Simulation summary

Mg6NiPtPd4 (I4/mmm), -1.6% [001] uniaxial strain by PBEsol => volume 15.1 Å³ per atom